* BaSrTe2O6 (R-3, No. 148): HSE06 bulk modulus K 46 GPa
* TePI (P3m1, No. 156): r2SCAN+rVV10 cell volume per atom 30 Å³ per atom